Crystal  Case  Theory  Remark  Result
amorphous In-Ga-Zn oxide (In:Ga:Zn = 1:2:1)  O atom (bonded to 1 In, 2 Ga and 1 Zn; 3.02 Å from the defect) at interstitial H (charge +1; as a hydroxyl; nearest metals Zn at 2.4 Å, Zn at 2.5 Å, Zn at 2.7 Å, Ga at 3.1 Å and Ga at 3.1 Å)  LAK on r2SCAN geometries  such values missed their lab check; a learned potential made the glass  nuclear quadrupole coupling constant C_Q of ¹⁷O -0.52 MHz
lone O adatom on otherwise adsorbate-free α-Al2O3(0001)  -  HSE06//r2SCAN+rVV10  the same calculation in r2SCAN+rVV10 missed its lab check on barriers  lowest-barrier direction's hop activation energy 1.454 eV
H2O* → OH* + H* on O-precovered, Si-terminated tetragonal MoSi2(112) (12.1 O/nm²)  1.24 nm² surface supercell  rev-vdW-DF2  this method missed its lab check on clean surfaces' barriers; the layer has a lower arrangement that the search missed; the surface itself rearranges; may include a further rebuilding of the surface  ΔEa,app (covered − clean), with gas-phase reference states -0.52 eV
reaction Ru(C6H6)(tmm)* → Ru(CH2C(CH)CH2)(C6H6)* + H* on Ru(0001)  tmm: trimethylenemethane  rev-vdW-DF2  -  carbon-hydrogen distance in the activated complex (bond being broken) 1.51 Å; ν‡ (magnitude of the imaginary frequency, fixed slab) 796 cm-1; transition-state net Bader charge of the adsorbate -0.12 e; zero-point energy contribution to the forward activation barrier -0.16 eV
bare TiN(100) slab  reaction [CH3O]* + HfCl4 → Cl* + [CH3O]HfCl3 at a full inhibitor layer of trimethoxy(propyl)silane (bound by Si(nPr)(OMe)3 → SiC5H13O2* + CH3O*; 1.7 per nm²), 1.78 nm² surface unit cell  r2SCAN+rVV10  not checked against measurements  ΔEr for non-interacting reactants going to non-interacting products -0.50 eV
H_i in low-density a-InGaZnO4 (ρ = 4.75 g/cm³)  realization no. 2 of the 168-atom cell  HSE  a learned potential made the glass; the activation energy is too high, to judge by measurements  long-range migration barrier from the lowest-energy site, charge state +1 1.77 eV
electron-induced fragmentation of gas-phase GeO into O⁺, a neutral germanium atom and 2 outgoing electrons  -  PBE0-D3(BJ)//ωB97X-D3(BJ)  not checked against measurements; an atom's spin-orbit lowering may be too small  minimum energy thermochemically required for the reaction at 0 K 20.29 eV
slab model of the orthorhombic Pca21 Hf0.5Zr0.5O2 (011) surface (free-standing, 6 cation layers)  polar axis: c, ordering: alternate Hf/Zr planes, positive face: F⁻ added, negative face: O → F, count on each face: 1 per 37 Å² cell  r2SCAN+rVV10  not checked against measurements  surface energy γ (mean of both faces, relative to the crystal and free HF and H2O at 0 K) 1.20 J/m^2; relative energy ΔE with the bulk m-phase (P21/c) and isolated HF and H2O at 0 K as reference states 507.8 meV per cation; energy of the parent bulk crystal relative to the bulk monoclinic (P21/c) phase 38.7 meV per cation; surface charge-pair formation energy E_f with respect to the clean film (per pair, HF in, H2O out, favorable if negative) -4.252 eV; vacuum level difference between the polar faces (positive minus negative) 1.89 eV; ΔIP vs. bare film (bulk VBM reference, mean of both surfaces) 0.70 eV
gas-phase dissociative ionization e⁻ + In(tBu)3 → In(tBu)2 + tBu⁺ + 2 e⁻  -  PBE0-D3(BJ)//ωB97X-D3(BJ)  not checked against measurements  minimum energy thermochemically required for the reaction at 0 K 8.63 eV
anatase TiO2:Hf (5 Hf_Ti per 8 f.u.)  single stress-free SQS cell, P2  r2SCAN+rVV10  not checked against measurements  O weight at the valence band maximum (VBM) 0.97; fraction of Ti character at the bottom of the conduction band 0.80; fraction of Hf character at the bottom of the conduction band 0.16
Al(CH3CH(CH2)CH3)3F adsorbed on the Al/Rh-terminated RhAl(110) surface  -  rev-vdW-DF2  this method missed its lab check  formation energy relative to Al(s), CH4(g), HF(g) and H2(g) 4.66 eV
rutile TiO2  (101) film strained 50% of the way to the lattice of WO2, space group P1, the ideal rutile cell's axes  GGA-PBEsol  not checked against measurements; undoped rutile TiO2 comes out much too soft  average Ti polar off-centering along a 0.001 Å; b component of the average Ti polar displacement 0.001 Å; average polar displacement of Ti along c 0.001 Å; ionic polarization P_ion (nominal charges) 0.3 μC cm⁻²
indium zinc oxide (amorphous, 2 In per 1 Zn)  In atom (bonded to 5 O; to 6 O without the defect; 2.91 Å from the defect) at interstitial H (charge +1; as a hydroxyl; nearest metals Zn at 2.4 Å, In at 2.7 Å, In at 2.7 Å, Zn at 2.8 Å and In at 2.9 Å)  r²SCAN  such values missed their lab check, which had only other elements; a learned potential made the glass; includes a lasting rearrangement of the glass  ¹¹⁵In C_Q 278 MHz; electric field gradient asymmetry parameter 0.55
gas-phase dissociation Te(OH)(OMe)⁺ → Te(OH) + OCH3⁺ (rearranged)  -  ωB97M-V//ωB97X-D3(BJ)  not checked against measurements  dissociation energy at 0 K 1.33 eV
gas-phase dissociation In(C5Me5)Me2 → In(C5Me5)Me + CH3  -  B2GP-PLYP-D3(BJ)//ωB97X-D3(BJ)  not checked against measurements  BDE(0 K) 2.36 eV
free pair of neutral titanium and selenium atoms  lowest state found, impact parameter b = 0, vs. Ecm  scalar-relativistic PBE0  not checked against measurements  minimum interatomic separation R_min in a collision at 1000 eV 0.540 Å; minimum interatomic separation R_min in a collision at 3000 eV 0.3771 Å